DFT results

SOGGA11 run on SrYLuF8 in No. 15 finished: calculated band gap = 7.61 eV
r2SCAN+D3(BJ) run on CIN in R3m finished: hole mass (harmonic mean over directions) = 2.353 m_e
r²SCAN run on GaAl2B2Sb5 in R3m, at 4 GPa finished: change in volume = -5.306 %
rev-vdW-DF2 run on Sn3S5Te in P31m finished: lowest optical phonon at the zone centre (negative if imaginary) = 57.48 cm⁻¹
DFT-LDA run on MgCuSn2 in Cmcm finished: volume = 20.5 Å³/atom
r²SCAN run on TaAu5 in P4/mmm, -1.5% uniaxial strain along [100] finished: lattice constant c = 12.24 Å, density = 18.47 g/cm³, mean distance to the nearest neighbour = 2.880 Å, shortest distance from Au to its first shell of neighbours = 2.856 Å, longest distance from Au to its first shell of neighbours = 2.949 Å, mean transverse strain = 0.617 %
HSE run on NaIn4I5 in No. 166, biaxially strained by +3.6% in the (0001) plane finished: lattice constant a = 5.052 Å, lattice constant c = 58.08 Å, density = 4.335 g/cm³, mean distance to the nearest neighbour = 3.482 Å, shortest distance from Na to its first shell of neighbours = 3.373 Å, longest distance from Na to its first shell of neighbours = 3.373 Å
r²SCAN run on RuNiF6 in No. 148, cell parameters taken from FeNiF6 finished: density of states within about 0.2 eV of the Fermi level = 0.622 states/eV per atom, spin polarisation near the Fermi level = -100 %, largest spin moment on one atom = 1.756 μB
r²SCAN run on YNiCuZn in No. 160, under uniaxial strain of +2% in the [11-20] direction finished: lattice constant a = 4.157 Å, lattice constant c = 13.44 Å, density = 6.756 g/cm³, mean distance to the nearest neighbour = 2.510 Å, shortest distance from Ni to its first shell of neighbours = 2.425 Å, longest distance from Ni to its first shell of neighbours = 3.004 Å
WC run on MnPd in No. 123, pressurized to 3 GPa (remark: not the ground state) finished: mean Fermi velocity = 5.980 10⁵ m/s, spin polarisation near the Fermi level = -36.54 %, largest spin moment on one atom = 3.862 μB; vs experimental value: MnPd (CuAuI type, P4/mmm) at ambient pressure: ordered moment 4.4 μB (for Mn, 298 K, neutron diffraction)
HSE run on HfMo3Se2Te6 in No. 156, under uniaxial strain of -1.2% in the [0001] direction finished: calculated band gap = 0.00 eV
PET-MAD-S 1.6 (machine-learned potential) run on KCdFBrCl in P1 finished: transverse speed of sound in a polycrystal = 1.192 km/s, elastic Debye temperature = 133.2 K
HSE run on ordered Sr2AsCl0.5Br0.5 in No. 2, pressurized to 3 GPa finished: mean electron effective mass = 0.35 m_e
r2SCAN+D4 run on In5SbS9 in No. 157 finished: calculated band gap = 1.00 eV
MS-B86bl run on Co4PtNi in No. 187 finished: formation energy = -0.02 eV/atom
HSE run on Ag5In3 in C2/m (remark: doubtful: the cells may differ in a second way, such as a distortion that only some of them made, so their differences needn't come from the stated change) finished: formation energy = -0.04 eV/atom
r²SCAN run on GdCuO3 in No. 167 finished: formation energy = -2.21 eV/atom
optB88-vdW run on IrAsTe in No. 31 finished: calculated band gap = 0.00 eV
r2SCAN+rVV10 run on WVSTe3 in No. 156, cell parameters taken from WMoSTe3 finished: net magnetic moment = 0.16 μB/atom
r²SCAN run on Ni3Ir2Si5 in No. 12 finished: density of states within about 0.2 eV of the Fermi level = 0.368 states/eV per atom
HSE run on Zn3STe2 in No. 156 finished: calculated band gap = 1.21 eV
rev-vdW-DF2 run on ZrTe3 in No. 11 finished: density of states within about 0.2 eV of the Fermi level = 0.336 states/eV per atom
HSE06@PBE run on SnO2, 2D sheet finished: calculated band gap = 4.34 eV
r²SCAN run on Ca6Cd2N in No. 225, biaxially strained by -1% in the (111) plane finished: volume = 28.2 Å³/atom
GGA-PBEsol run on RbZnAuTe2 in No. 67, +2.4% biaxial strain in (010), no Poisson relaxation finished: energy relative to the unstrained cell = 4.598 meV/atom, mean in-plane stress, positive in tension = 0.959 GPa
WC run on Ag2InBS4 in No. 82 finished: mean electron effective mass = 0.16 m_e
r²SCAN run on Ca4NiS6 in No. 167 finished: elastic constant C13 = 25.26 GPa, elastic constant C33 = 95.81 GPa, elastic constant C44 = 22.08 GPa, Poisson's ratio (Hill average) = 0.280, longitudinal speed of sound in a polycrystal = 5.321 km/s, transverse speed of sound in a polycrystal = 2.942 km/s
HSE run on Fe2P2O7 in C2/m, +0.5% uniaxial strain along [010] finished: longest distance from O to its first shell of neighbours = 1.557 Å, mean transverse strain = -0.111 %
HSE03 run on Fe8Au in No. 71, ferromagnetic order finished: density of states within about 0.4 eV of the Fermi level = 0.446 states/eV per atom, spin polarisation near the Fermi level = -52.47 %, largest spin moment on one atom = 3.092 μB
GGA-PBEsol run on ordered MgHfSb0.5As0.5 in No. 63, biaxially strained by +1% in the (001) plane finished: density of states within about 0.4 eV of the Fermi level = 0.418 states/eV per atom, energy relative to the unstrained cell = 2.568 meV/atom, mean in-plane stress, positive in tension = 1.932 GPa
RPA@r2SCAN run on PtAlO4 in No. 65 finished: energy relative to the I41md order = 19.05 meV/atom
PBEsol+DMFT run on FePt2Pd6 in No. 12 finished: largest lasting moment of a d shell in the paramagnet = 3.062 μB, largest instantaneous moment of a d shell = 3.158 μB